Simulation summary

## Zn7Ga2Ge3O16 [P2]
DFT-r2SCAN results
magnetization M: 0.00 μ_B/atom